Relaxed structures from a DFT study of Rh(acac)(CO)2 adsorbed on Rh(111) precovered with 11.4 Al per nm²

They can include metastable forms and reference structures, such as a clean host or a free molecule. Learned potentials proposed many of the starting structures, and made any amorphous part.

A slab (Al18C7H7O4Rh101), relaxed in rev-vdW-DF2 with the first 50 atoms held:
137
Lattice="13.4753 0 0 -6.7377 11.67 0 0 0 27.5" pbc="T T F"
Rh 0 1.556 6
Rh 2.695 1.556 6
Rh 5.39 1.556 6
Rh 8.085 1.556 6
Rh 10.78 1.556 6
Rh -1.347 3.89 6
Rh 1.348 3.89 6
Rh 4.043 3.89 6
Rh 6.738 3.89 6
Rh 9.433 3.89 6
Rh -2.695 6.224 6
Rh 0 6.224 6
Rh 2.695 6.224 6
Rh 5.39 6.224 6
Rh 8.085 6.224 6
Rh -4.043 8.558 6
Rh -1.347 8.558 6
Rh 1.348 8.558 6
Rh 4.043 8.558 6
Rh 6.738 8.558 6
Rh -5.39 10.892 6
Rh -2.695 10.892 6
Rh 0 10.892 6
Rh 2.695 10.892 6
Rh 5.39 10.892 6
Rh 1.348 0.778 8.2
Rh 4.043 0.778 8.2
Rh 6.738 0.778 8.2
Rh 9.433 0.778 8.2
Rh 12.128 0.778 8.2
Rh 0 3.112 8.2
Rh 2.695 3.112 8.2
Rh 5.39 3.112 8.2
Rh 8.085 3.112 8.2
Rh 10.78 3.112 8.2
Rh -1.347 5.446 8.2
Rh 1.348 5.446 8.2
Rh 4.043 5.446 8.2
Rh 6.738 5.446 8.2
Rh 9.433 5.446 8.2
Rh -2.695 7.78 8.2
Rh 0 7.78 8.2
Rh 2.695 7.78 8.2
Rh 5.39 7.78 8.2
Rh 8.085 7.78 8.2
Rh -4.043 10.114 8.2
Rh -1.347 10.114 8.2
Rh 1.348 10.114 8.2
Rh 4.043 10.114 8.2
Rh 6.738 10.114 8.2
Rh 2.709 0.002 10.338
Rh 4.046 2.337 10.34
Rh 5.383 4.67 10.346
Rh 8.099 4.672 10.348
Rh 1.344 6.996 10.334
Rh 6.74 6.995 10.347
Rh -5.383 9.331 10.339
Rh 8.097 0.019 10.429
Rh 10.772 0.015 10.399
Rh 1.34 2.329 10.387
Rh 6.746 2.328 10.386
Rh 9.411 2.32 10.396
Rh 12.108 2.321 10.404
Rh -0.011 4.662 10.359
Rh 2.691 4.666 10.381
Rh 10.763 4.658 10.38
Rh -4.03 6.998 10.378
Rh -1.357 6.996 10.351
Rh 4.049 7.002 10.356
Rh -2.683 9.344 10.372
Rh 0.005 9.34 10.366
Rh 5.398 9.336 10.357
Rh 2.687 9.36 10.367
Rh -1.331 11.655 10.355
Rh 6.738 11.666 10.382
Rh 5.348 1.549 12.541
Rh 6.7 3.935 12.52
Rh 0.005 6.225 12.539
Rh 4.056 8.552 12.546
Rh -5.367 10.883 12.546
Rh 2.697 1.561 12.564
Rh -1.341 3.885 12.588
Rh 4.034 3.895 12.632
Rh 9.383 3.861 12.594
Rh 2.692 6.233 12.592
Rh 5.385 6.242 12.619
Rh 8.059 6.265 12.586
Rh 1.363 8.53 12.557
Rh -4.054 8.593 12.604
Rh -1.35 8.557 12.615
Rh 6.743 8.55 12.581
Rh -2.703 10.929 12.639
Rh 0.04 10.898 12.616
Rh 5.397 10.853 12.606
Rh -0.008 1.539 12.723
Rh 10.721 1.569 12.667
Rh 1.326 3.907 12.696
Rh -2.709 6.224 12.683
Rh 2.706 10.919 12.756
Rh 7.996 1.658 13.184
Al 12.002 0.596 14.518
Al 5.589 3.026 14.497
Al 10.75 4.427 14.491
Al 7.889 4.751 14.497
Al 2.799 9.086 14.533
Al 5.551 0.093 14.557
Al 1.616 0.612 14.576
Al 2.738 3.032 14.629
Al -0.128 3.13 14.624
Al 4.061 5.511 14.623
Al 1.303 5.74 14.588
Al -1.254 6.913 14.58
Al 9.248 7.149 14.589
Al 5.378 7.844 14.578
Al 0.113 9.258 14.559
Al -2.776 9.46 14.608
Al 6.965 9.997 14.567
Al 8.584 0.017 14.947
C 7.164 1.957 15.122
O 6.956 0.655 15.743
Rh 8.803 2.895 15.745
O 10.948 3.665 16.082
O 9.633 0.756 16.291
C -1.333 2.918 16.369
C 11.937 1.454 16.64
C 10.865 0.559 16.752
H 3.908 10.084 16.918
H 12.838 1.038 17.105
C 8.117 3.544 17.336
H -0.446 4.618 17.383
C 4.32 10.933 17.488
C -0.657 3.558 17.588
H 5.372 10.732 17.722
H 0.295 3.06 17.827
O 7.614 3.96 18.292
H 3.748 10.995 18.43
H -1.323 3.498 18.466

A slab (Al18C7H7O4Rh101), relaxed in rev-vdW-DF2 with the first 50 atoms held:
137
Lattice="13.4753 0 0 -6.7377 11.67 0 0 0 27.5" pbc="T T F"
Rh 0 1.556 6
Rh 2.695 1.556 6
Rh 5.39 1.556 6
Rh 8.085 1.556 6
Rh 10.78 1.556 6
Rh -1.347 3.89 6
Rh 1.348 3.89 6
Rh 4.043 3.89 6
Rh 6.738 3.89 6
Rh 9.433 3.89 6
Rh -2.695 6.224 6
Rh 0 6.224 6
Rh 2.695 6.224 6
Rh 5.39 6.224 6
Rh 8.085 6.224 6
Rh -4.043 8.558 6
Rh -1.347 8.558 6
Rh 1.348 8.558 6
Rh 4.043 8.558 6
Rh 6.738 8.558 6
Rh -5.39 10.892 6
Rh -2.695 10.892 6
Rh 0 10.892 6
Rh 2.695 10.892 6
Rh 5.39 10.892 6
Rh 1.348 0.778 8.2
Rh 4.043 0.778 8.2
Rh 6.738 0.778 8.2
Rh 9.433 0.778 8.2
Rh 12.128 0.778 8.2
Rh 0 3.112 8.2
Rh 2.695 3.112 8.2
Rh 5.39 3.112 8.2
Rh 8.085 3.112 8.2
Rh 10.78 3.112 8.2
Rh -1.347 5.446 8.2
Rh 1.348 5.446 8.2
Rh 4.043 5.446 8.2
Rh 6.738 5.446 8.2
Rh 9.433 5.446 8.2
Rh -2.695 7.78 8.2
Rh 0 7.78 8.2
Rh 2.695 7.78 8.2
Rh 5.39 7.78 8.2
Rh 8.085 7.78 8.2
Rh -4.043 10.114 8.2
Rh -1.347 10.114 8.2
Rh 1.348 10.114 8.2
Rh 4.043 10.114 8.2
Rh 6.738 10.114 8.2
Rh 4.052 2.329 10.34
Rh 5.392 4.665 10.346
Rh 2.686 9.332 10.334
Rh 1.351 11.668 10.342
Rh 2.689 0.002 10.353
Rh -1.355 2.348 10.375
Rh 1.346 2.338 10.36
Rh 6.728 2.33 10.359
Rh 9.435 2.339 10.359
Rh -2.702 4.689 10.364
Rh 0.005 4.682 10.382
Rh 2.691 4.675 10.367
Rh 8.077 4.672 10.355
Rh -4.039 6.994 10.387
Rh -1.36 7.015 10.383
Rh 1.335 7.003 10.377
Rh 4.051 6.995 10.361
Rh 6.744 7.001 10.377
Rh -5.381 9.337 10.397
Rh -2.691 9.33 10.375
Rh 0 9.334 10.386
Rh 5.41 9.328 10.369
Rh -6.729 11.665 10.396
Rh -1.346 11.664 10.362
Rh 4.054 11.665 10.359
Rh 8.085 1.549 12.547
Rh 2.683 1.575 12.539
Rh 4.033 3.901 12.547
Rh 4.054 8.551 12.543
Rh -0.01 1.585 12.634
Rh -1.38 3.903 12.59
Rh 1.328 3.913 12.644
Rh 6.697 3.871 12.593
Rh 9.424 3.89 12.554
Rh 2.694 6.216 12.609
Rh 5.378 6.216 12.618
Rh 8.035 6.207 12.621
Rh 1.399 8.546 12.616
Rh -4.049 8.561 12.617
Rh -2.715 10.901 12.552
Rh 0.016 10.917 12.601
Rh 2.71 10.892 12.552
Rh 5.403 10.882 12.612
Rh 10.755 1.538 12.667
Rh 5.361 1.56 12.687
Rh -2.716 6.214 12.702
Rh -0.018 6.238 12.653
Rh 6.725 8.545 12.668
Rh -1.354 8.591 12.666
Rh -5.369 10.91 12.769
Al 8.02 4.601 14.508
Al 0.21 9.384 14.532
Al 2.944 9.4 14.538
Al 9.154 0.598 14.574
Al 12.094 0.671 14.632
Al 1.475 0.987 14.592
Al 6.831 2.26 14.592
Al 3.816 2.503 14.564
Al 10.657 3.237 14.554
Al -0.078 3.307 14.624
Al 4.086 5.295 14.585
Al 1.337 5.673 14.605
Al -1.39 7.025 14.62
Al 9.217 7.057 14.554
Al 5.265 7.764 14.581
Al -3.713 9.915 14.624
Al -1.413 11.569 14.559
Al 6.828 9.998 14.688
O -5.179 9.541 15.837
O -2.131 7.497 16.202
Rh -1.616 9.796 16.252
C -3.548 7.091 16.488
H 10.569 4.998 16.568
C -5.061 9.062 17.136
C 10.034 5.739 17.186
C -0.032 9.713 17.342
C -2.682 10.973 17.269
H 9.041 5.324 17.423
C -4.248 8.025 17.423
O 3.547 0.116 17.92
H 6.517 9.722 17.854
H -2.873 5.855 18.126
O 0.851 9.766 18.083
C 7.585 9.811 18.121
H -5.642 10.884 18.11
H -4.181 7.778 18.49
H 7.724 9.418 19.136

A slab (Al18C7H7O4Rh101), relaxed in rev-vdW-DF2 with the first 50 atoms held:
137
Lattice="13.4753 0 0 -6.7377 11.67 0 0 0 27.5" pbc="T T F"
Rh 0 1.556 6
Rh 2.695 1.556 6
Rh 5.39 1.556 6
Rh 8.085 1.556 6
Rh 10.78 1.556 6
Rh -1.347 3.89 6
Rh 1.348 3.89 6
Rh 4.043 3.89 6
Rh 6.738 3.89 6
Rh 9.433 3.89 6
Rh -2.695 6.224 6
Rh 0 6.224 6
Rh 2.695 6.224 6
Rh 5.39 6.224 6
Rh 8.085 6.224 6
Rh -4.043 8.558 6
Rh -1.347 8.558 6
Rh 1.348 8.558 6
Rh 4.043 8.558 6
Rh 6.738 8.558 6
Rh -5.39 10.892 6
Rh -2.695 10.892 6
Rh 0 10.892 6
Rh 2.695 10.892 6
Rh 5.39 10.892 6
Rh 1.348 0.778 8.2
Rh 4.043 0.778 8.2
Rh 6.738 0.778 8.2
Rh 9.433 0.778 8.2
Rh 12.128 0.778 8.2
Rh 0 3.112 8.2
Rh 2.695 3.112 8.2
Rh 5.39 3.112 8.2
Rh 8.085 3.112 8.2
Rh 10.78 3.112 8.2
Rh -1.347 5.446 8.2
Rh 1.348 5.446 8.2
Rh 4.043 5.446 8.2
Rh 6.738 5.446 8.2
Rh 9.433 5.446 8.2
Rh -2.695 7.78 8.2
Rh 0 7.78 8.2
Rh 2.695 7.78 8.2
Rh 5.39 7.78 8.2
Rh 8.085 7.78 8.2
Rh -4.043 10.114 8.2
Rh -1.347 10.114 8.2
Rh 1.348 10.114 8.2
Rh 4.043 10.114 8.2
Rh 6.738 10.114 8.2
Rh 5.395 4.653 10.348
Rh 8.078 4.671 10.348
Rh 10.772 4.667 10.347
Rh 6.738 6.998 10.347
Rh 9.437 6.99 10.339
Rh -5.386 9.339 10.338
Rh 5.402 -0.001 10.395
Rh 10.777 0.005 10.368
Rh 13.464 0 10.375
Rh 1.342 2.331 10.367
Rh 4.056 2.323 10.36
Rh 6.732 2.323 10.387
Rh 9.424 2.327 10.37
Rh 12.112 2.332 10.394
Rh 0.009 4.67 10.356
Rh 2.691 4.675 10.368
Rh -1.355 7.02 10.367
Rh 1.349 7.014 10.356
Rh 4.049 7.001 10.364
Rh -2.677 9.334 10.372
Rh 0.003 9.345 10.415
Rh 2.685 9.345 10.364
Rh 5.399 9.342 10.368
Rh -4.027 11.667 10.364
Rh 1.337 11.659 10.395
Rh 4.037 3.908 12.544
Rh 9.418 3.9 12.545
Rh 0.012 6.217 12.544
Rh -4.05 8.556 12.518
Rh 2.667 1.564 12.556
Rh 8.087 1.567 12.59
Rh -1.365 3.91 12.579
Rh 1.335 3.903 12.644
Rh 6.732 3.939 12.605
Rh -2.717 6.212 12.595
Rh 2.699 6.223 12.625
Rh 5.393 6.216 12.584
Rh 8.071 6.257 12.602
Rh 1.361 8.535 12.632
Rh 4.08 8.54 12.561
Rh 6.74 8.553 12.579
Rh -5.391 10.888 12.606
Rh -2.712 10.879 12.614
Rh 2.724 10.889 12.6
Rh 5.384 10.899 12.648
Rh -0.012 1.567 12.68
Rh 5.341 1.563 12.748
Rh 10.735 1.574 12.718
Rh -1.355 8.538 12.73
Rh 0.002 10.9 12.813
Al 6.731 2.487 14.528
Al -1.323 6.695 14.55
Al 2.908 9.164 14.512
Al -3.957 9.934 14.52
Al 8.366 0.15 14.609
Al 11.961 0.711 14.636
Al 1.49 0.828 14.617
Al 3.743 2.533 14.569
Al -0.061 3.249 14.621
Al 10.669 3.356 14.552
Al 8.143 4.778 14.554
Al 4.096 5.323 14.58
Al 1.31 5.64 14.587
Al -4.063 7.159 14.556
Al 5.443 7.691 14.554
Al 6.727 10.039 14.591
Al 0.076 9.204 14.655
Al -1.572 11.596 14.675
O 7.464 1.381 15.808
O -0.215 9.767 16.337
O 11.177 0.292 16.386
Rh 2.081 10.101 16.534
C -1.135 10.915 16.602
C 3.394 11.351 16.577
H -2.797 9.501 16.79
C 7.153 1.185 17.159
C -2.321 10.32 17.355
C 6.293 0.216 17.507
C 2.365 8.48 17.55
H -3.086 11.086 17.561
H 7.597 3.176 17.797
H 8.94 2.033 17.971
C 7.847 2.136 18.068
O 2.672 7.529 18.127
H -1.98 9.889 18.314
H 6.1 0.113 18.582
H 7.562 1.96 19.112

A slab (Al18C7H7O4Rh101), relaxed in rev-vdW-DF2 with the first 50 atoms held:
137
Lattice="13.4753 0 0 -6.7377 11.67 0 0 0 27.5" pbc="T T F"
Rh 0 1.556 6
Rh 2.695 1.556 6
Rh 5.39 1.556 6
Rh 8.085 1.556 6
Rh 10.78 1.556 6
Rh -1.347 3.89 6
Rh 1.348 3.89 6
Rh 4.043 3.89 6
Rh 6.738 3.89 6
Rh 9.433 3.89 6
Rh -2.695 6.224 6
Rh 0 6.224 6
Rh 2.695 6.224 6
Rh 5.39 6.224 6
Rh 8.085 6.224 6
Rh -4.043 8.558 6
Rh -1.347 8.558 6
Rh 1.348 8.558 6
Rh 4.043 8.558 6
Rh 6.738 8.558 6
Rh -5.39 10.892 6
Rh -2.695 10.892 6
Rh 0 10.892 6
Rh 2.695 10.892 6
Rh 5.39 10.892 6
Rh 1.348 0.778 8.2
Rh 4.043 0.778 8.2
Rh 6.738 0.778 8.2
Rh 9.433 0.778 8.2
Rh 12.128 0.778 8.2
Rh 0 3.112 8.2
Rh 2.695 3.112 8.2
Rh 5.39 3.112 8.2
Rh 8.085 3.112 8.2
Rh 10.78 3.112 8.2
Rh -1.347 5.446 8.2
Rh 1.348 5.446 8.2
Rh 4.043 5.446 8.2
Rh 6.738 5.446 8.2
Rh 9.433 5.446 8.2
Rh -2.695 7.78 8.2
Rh 0 7.78 8.2
Rh 2.695 7.78 8.2
Rh 5.39 7.78 8.2
Rh 8.085 7.78 8.2
Rh -4.043 10.114 8.2
Rh -1.347 10.114 8.2
Rh 1.348 10.114 8.2
Rh 4.043 10.114 8.2
Rh 6.738 10.114 8.2
Rh 2.703 0.005 10.345
Rh 4.047 2.329 10.341
Rh 1.341 7.005 10.348
Rh 5.395 -0.001 10.369
Rh 10.787 0.002 10.405
Rh 13.469 0.004 10.402
Rh 1.338 2.338 10.375
Rh 6.74 2.34 10.356
Rh 9.44 2.331 10.367
Rh 12.119 2.325 10.366
Rh -2.692 4.665 10.372
Rh 0 4.663 10.37
Rh 2.69 4.663 10.35
Rh 5.393 4.679 10.361
Rh 8.087 4.671 10.369
Rh -1.345 6.996 10.375
Rh 4.048 7.007 10.376
Rh 6.735 7.005 10.366
Rh 9.43 7.004 10.362
Rh -2.696 9.332 10.37
Rh -0.001 9.338 10.37
Rh 2.694 9.338 10.356
Rh 5.394 9.339 10.391
Rh 8.076 9.342 10.363
Rh 1.349 11.661 10.356
Rh 8.072 1.562 12.541
Rh 4.045 3.917 12.541
Rh 2.699 6.205 12.537
Rh 2.707 1.585 12.558
Rh -1.356 3.86 12.6
Rh 1.371 3.885 12.61
Rh 6.717 3.898 12.615
Rh 9.403 3.877 12.598
Rh -2.722 6.219 12.623
Rh 0.006 6.203 12.641
Rh 8.049 6.232 12.588
Rh 1.34 8.547 12.615
Rh 6.72 8.529 12.647
Rh -4.085 8.577 12.597
Rh -1.373 8.555 12.639
Rh 4.04 8.553 12.6
Rh -5.352 10.933 12.591
Rh -2.709 10.913 12.586
Rh -0.003 10.906 12.611
Rh 2.68 10.909 12.614
Rh -0.015 1.581 12.661
Rh 5.385 1.578 12.653
Rh 10.783 1.577 12.713
Rh 5.383 6.215 12.697
Rh 5.399 10.883 12.696
Al 9.263 0.815 14.509
Al 1.556 0.876 14.536
Al 3.877 2.526 14.549
Al 2.807 9.396 14.494
Al 7.089 10.002 14.49
Al 5.321 0.021 14.603
Al 6.866 2.314 14.595
Al 0.036 4.38 14.559
Al 10.734 4.446 14.566
Al 7.953 4.749 14.585
Al 3.91 5.339 14.575
Al -1.375 6.93 14.62
Al 1.508 6.873 14.59
Al 9.257 7.083 14.582
Al 5.3 7.836 14.597
Al 0.007 9.371 14.595
Al -2.914 9.45 14.59
Al 12.026 0.71 14.657
O 10.493 0.207 15.863
O 0.545 3.422 16.243
O 6.543 9.983 16.178
C 0.58 2.216 16.379
C 5.488 9.014 16.427
Rh 0.116 0.502 16.645
C 3.414 10.736 16.569
C 4.155 9.575 16.737
H 1.358 11.408 16.794
H 6.916 7.615 17.274
H 3.582 8.861 17.341
C 2.166 10.943 17.386
C 5.969 8.098 17.556
H 5.233 7.308 17.771
H 1.788 10.005 17.81
C 12.435 0.494 18.195
H 2.404 11.638 18.21
H 6.144 8.681 18.478
O 11.742 0.745 19.083

A slab (Al18C7H7O4Rh101), relaxed in rev-vdW-DF2 with the first 50 atoms held:
137
Lattice="13.4753 0 0 -6.7377 11.67 0 0 0 27.5" pbc="T T F"
Rh 0 1.556 6
Rh 2.695 1.556 6
Rh 5.39 1.556 6
Rh 8.085 1.556 6
Rh 10.78 1.556 6
Rh -1.347 3.89 6
Rh 1.348 3.89 6
Rh 4.043 3.89 6
Rh 6.738 3.89 6
Rh 9.433 3.89 6
Rh -2.695 6.224 6
Rh 0 6.224 6
Rh 2.695 6.224 6
Rh 5.39 6.224 6
Rh 8.085 6.224 6
Rh -4.043 8.558 6
Rh -1.347 8.558 6
Rh 1.348 8.558 6
Rh 4.043 8.558 6
Rh 6.738 8.558 6
Rh -5.39 10.892 6
Rh -2.695 10.892 6
Rh 0 10.892 6
Rh 2.695 10.892 6
Rh 5.39 10.892 6
Rh 1.348 0.778 8.2
Rh 4.043 0.778 8.2
Rh 6.738 0.778 8.2
Rh 9.433 0.778 8.2
Rh 12.128 0.778 8.2
Rh 0 3.112 8.2
Rh 2.695 3.112 8.2
Rh 5.39 3.112 8.2
Rh 8.085 3.112 8.2
Rh 10.78 3.112 8.2
Rh -1.347 5.446 8.2
Rh 1.348 5.446 8.2
Rh 4.043 5.446 8.2
Rh 6.738 5.446 8.2
Rh 9.433 5.446 8.2
Rh -2.695 7.78 8.2
Rh 0 7.78 8.2
Rh 2.695 7.78 8.2
Rh 5.39 7.78 8.2
Rh 8.085 7.78 8.2
Rh -4.043 10.114 8.2
Rh -1.347 10.114 8.2
Rh 1.348 10.114 8.2
Rh 4.043 10.114 8.2
Rh 6.738 10.114 8.2
Rh 2.696 -0.001 10.343
Rh 5.394 0.004 10.342
Rh 4.047 2.33 10.337
Rh 2.683 9.332 10.35
Rh 1.35 11.665 10.347
Rh 10.781 0.012 10.375
Rh 13.47 0 10.37
Rh 1.343 2.336 10.364
Rh 6.734 2.34 10.356
Rh 12.123 2.327 10.354
Rh 9.427 2.351 10.383
Rh 0.003 4.675 10.363
Rh 2.694 4.676 10.369
Rh 5.394 4.667 10.355
Rh 8.092 4.674 10.382
Rh 10.768 4.68 10.387
Rh -4.033 6.995 10.372
Rh -1.368 7.005 10.392
Rh 1.346 7.006 10.357
Rh 4.051 6.992 10.387
Rh 6.744 6.995 10.364
Rh -5.381 9.329 10.379
Rh -2.69 9.32 10.386
Rh -0.004 9.333 10.39
Rh 5.401 9.321 10.366
Rh 8.092 1.549 12.543
Rh 2.681 1.566 12.547
Rh -1.328 3.872 12.511
Rh 4.033 3.9 12.543
Rh -2.701 10.901 12.529
Rh 6.694 3.878 12.598
Rh 0.016 6.241 12.55
Rh 8.085 6.271 12.571
Rh 6.727 8.543 12.638
Rh 1.376 8.557 12.637
Rh 4.048 8.56 12.566
Rh -5.385 10.897 12.623
Rh -0.007 10.927 12.579
Rh 2.697 10.903 12.587
Rh 5.398 10.882 12.586
Rh -0.01 1.558 12.685
Rh 5.362 1.569 12.657
Rh 10.761 1.566 12.668
Rh 1.346 3.897 12.652
Rh 9.408 3.876 12.701
Rh 2.695 6.224 12.651
Rh 5.4 6.219 12.66
Rh -4.054 8.563 12.659
Rh -1.341 8.586 12.723
Rh -2.714 6.228 12.787
Al 10.928 4.397 14.525
Al 7.838 4.804 14.483
Al -3.845 10.105 14.536
Al 11.986 0.628 14.614
Al 9.231 0.727 14.574
Al 1.514 0.848 14.622
Al 6.858 2.278 14.567
Al 3.808 2.493 14.562
Al -0.037 3.165 14.594
Al 4.068 5.291 14.586
Al 1.255 5.564 14.579
Al -1.193 6.957 14.592
Al 5.263 7.78 14.599
Al 2.887 9.391 14.555
Al 0.158 9.488 14.572
Al 6.755 10.043 14.618
Al -1.475 11.616 14.573
Al -4.111 7.202 14.755
O 8.214 5.977 15.838
Rh -0.671 4.795 16.317
O -1.573 7.098 16.32
C -3.003 7.403 16.56
H -2.517 9.53 16.734
C 8.758 5.7 17.102
C -1.851 3.644 17.262
C -3.009 8.73 17.316
H 7.974 3.723 17.377
C 0.88 4.901 17.441
C -3.599 6.357 17.443
H -4.033 9.054 17.557
O 10.997 2.878 17.862
C 8.007 4.697 17.899
H 6.963 5.018 18.048
O 1.785 4.85 18.155
H -2.44 8.629 18.259
H -3.156 6.183 18.431
H 8.481 4.548 18.877

A slab (Al18Rh100), relaxed in rev-vdW-DF2 with the first 50 atoms held:
118
Lattice="13.4753 0 0 -6.7377 11.67 0 0 0 27.5" pbc="T T F"
Rh 0 1.556 6
Rh 2.695 1.556 6
Rh 5.39 1.556 6
Rh 8.085 1.556 6
Rh 10.78 1.556 6
Rh -1.347 3.89 6
Rh 1.348 3.89 6
Rh 4.043 3.89 6
Rh 6.738 3.89 6
Rh 9.433 3.89 6
Rh -2.695 6.224 6
Rh 0 6.224 6
Rh 2.695 6.224 6
Rh 5.39 6.224 6
Rh 8.085 6.224 6
Rh -4.043 8.558 6
Rh -1.347 8.558 6
Rh 1.348 8.558 6
Rh 4.043 8.558 6
Rh 6.738 8.558 6
Rh -5.39 10.892 6
Rh -2.695 10.892 6
Rh 0 10.892 6
Rh 2.695 10.892 6
Rh 5.39 10.892 6
Rh 1.348 0.778 8.2
Rh 4.043 0.778 8.2
Rh 6.738 0.778 8.2
Rh 9.433 0.778 8.2
Rh 12.128 0.778 8.2
Rh 0 3.112 8.2
Rh 2.695 3.112 8.2
Rh 5.39 3.112 8.2
Rh 8.085 3.112 8.2
Rh 10.78 3.112 8.2
Rh -1.347 5.446 8.2
Rh 1.348 5.446 8.2
Rh 4.043 5.446 8.2
Rh 6.738 5.446 8.2
Rh 9.433 5.446 8.2
Rh -2.695 7.78 8.2
Rh 0 7.78 8.2
Rh 2.695 7.78 8.2
Rh 5.39 7.78 8.2
Rh 8.085 7.78 8.2
Rh -4.043 10.114 8.2
Rh -1.347 10.114 8.2
Rh 1.348 10.114 8.2
Rh 4.043 10.114 8.2
Rh 6.738 10.114 8.2
Rh 4.05 2.329 10.346
Rh 2.69 9.334 10.344
Rh 2.696 0.002 10.353
Rh 5.397 0.002 10.363
Rh 10.781 0.006 10.367
Rh 1.346 2.336 10.367
Rh 6.732 2.337 10.367
Rh 9.429 2.334 10.36
Rh 12.126 2.33 10.364
Rh 0.004 4.665 10.362
Rh 2.697 4.673 10.372
Rh 5.395 4.664 10.358
Rh 8.086 4.668 10.373
Rh 10.769 4.673 10.358
Rh -1.351 7.007 10.359
Rh 1.35 7.006 10.357
Rh 4.053 6.999 10.374
Rh 6.737 7 10.363
Rh 9.435 6.988 10.361
Rh -5.39 9.335 10.365
Rh -2.689 9.331 10.355
Rh 0.005 9.335 10.381
Rh 5.399 9.331 10.37
Rh -6.737 11.668 10.383
Rh 1.344 11.665 10.36
Rh 2.681 1.565 12.557
Rh 8.089 1.552 12.558
Rh 10.755 1.559 12.639
Rh -1.357 3.88 12.556
Rh 1.335 3.906 12.649
Rh 4.04 3.899 12.557
Rh 6.717 3.894 12.638
Rh 9.418 3.877 12.602
Rh 0.015 6.228 12.555
Rh 2.697 6.223 12.62
Rh 5.391 6.224 12.634
Rh 8.06 6.241 12.607
Rh -4.048 8.567 12.557
Rh -1.35 8.562 12.633
Rh 1.369 8.553 12.631
Rh 4.046 8.561 12.576
Rh 6.728 8.551 12.635
Rh -2.708 10.889 12.556
Rh -0.007 10.9 12.627
Rh 2.697 10.898 12.58
Rh 5.395 10.896 12.603
Rh -0.009 1.574 12.679
Rh 5.368 1.562 12.684
Rh -2.698 6.224 12.664
Rh -5.376 10.887 12.674
Al 2.846 9.384 14.546
Al 9.244 0.705 14.571
Al 12.005 0.728 14.623
Al 1.509 0.868 14.623
Al 6.858 2.281 14.59
Al 3.817 2.484 14.571
Al -0.105 3.269 14.613
Al 10.801 4.443 14.568
Al 8.015 4.737 14.578
Al 4.08 5.303 14.589
Al 1.31 5.655 14.587
Al -1.243 6.952 14.576
Al 9.31 7.16 14.574
Al 5.29 7.771 14.594
Al 0.077 9.344 14.601
Al -3.795 9.953 14.592
Al 6.716 10.076 14.625
Al -1.477 11.58 14.595
